Calculated properties

Task: estimate the PBE result for Ga2AlInO6 (Cm).
Answer: mixing enthalpy with respect to Cm GaAlO$_3$ and Cm GaInO$_3$ -21.60 meV per atom